First-principles data

formula & symmetry & case & lab value & functional & remark & result \\
\hline
In$_{3}$GaSe$_{4}$ & Pm, no. 6 & [100] axis strained uniaxially by -2.4% & - & r²SCAN+D4 & - & orientationally averaged effective hole mass (harmonic average) 0.226 m_0 \\
Zn$_{6}$GaAl$_{3}$O$_{12}$ & Cm, no. 8 & - & - & AM05 & - & orientationally averaged effective hole mass (harmonic average) 1.266 m_0 \\
fluorite CdF2 & Fm-3m & -4.5% uniaxial strain along [110] & - & vdW-DF-C09 & doubtful & orientationally averaged effective hole mass (harmonic average) 2.829 m_0 \\
PbZn$_{4}$S$_{5}$ & I$\bar{4}$m2, no. 119 & - & - & r²SCAN & - & orientationally averaged effective hole mass (harmonic average) 0.451 m_0 \\
BaAg$_{2}$SnS$_{4}$ & I222, no. 23 & +1% (001) biaxial strain, out-of-plane dimension fixed & - & WC & - & orientationally averaged effective hole mass (harmonic average) 0.445 m_0 \\
NaCl-type barium monoxide & - & - & - & PBEsol & - & orientationally averaged effective hole mass (harmonic average) 0.961 m_0 \\
GaAl$_{2}$N$_{3}$ & C222, no. 21 & P = 7.5 GPa & - & LDA & - & orientationally averaged effective hole mass (harmonic average) 0.631 m_0 \\
LaYAl$_{2}$O$_{6}$ & I$\bar{4}$2m, no. 121 & - & - & PBE & - & orientationally averaged effective hole mass (harmonic average) 1.074 m_0 \\
Ba2HfZrO6 & Fm-3m & - & - & PBEsol & doubtful & orientationally averaged effective hole mass (harmonic average) 1.162 m_0 \\
CsNbWO$_{6}$ & Imma, no. 74 & +1.5% biaxial strain parallel to (100) & - & LDA & - & orientationally averaged effective hole mass (harmonic average) 1.581 m_0 \\
fluorite titania & Fm$\bar{3}$m, no. 225 & - & TiO2 (anatase, I41/amd): hole mass = 0.8 m_e & LDA & - & orientationally averaged effective hole mass (harmonic average) 0.576 m_0 \\
GeHfO4 & P21/m & - & - & PBE & doubtful & orientationally averaged effective hole mass (harmonic average) 4.000 m_0 \\
W$_{5}$S$_{6}$Se$_{4}$ & Cm, no. 8 & -0.8% biaxial strain parallel to (001) & - & r²SCAN+D3(BJ) & - & orientationally averaged effective hole mass (harmonic average) 0.716 m_0; elastic strain energy 1.101 meV per atom; average in-plane stress (σ$_{xx}$ + σ$_{yy}$)/2 (tensile > 0) -1.120 GPa \\
zinc-blende ZnSe & F-43m & +3.6% biaxial strain in the (001) plane & unstrained ZnSe (zincblende, F-43m): hole mass = 0.6 m_e (300 K) & PBEsol & - & orientationally averaged effective hole mass (harmonic average) 0.197 m_0; elastic strain energy 12.81 meV per atom; average in-plane stress (σ$_{xx}$ + σ$_{yy}$)/2 (tensile > 0) 2.522 GPa \\
In$_{2}$ScAlN$_{4}$ & Cm, no. 8 & [100] axis strained uniaxially by +1% & - & PBE & doubtful & orientationally averaged effective hole mass (harmonic average) 1.505 m_0 \\
Sr$_{2}$ZrSnO$_{6}$ & P4/m, no. 83 & - & - & PBE & - & orientationally averaged effective hole mass (harmonic average) 1.181 m_0 \\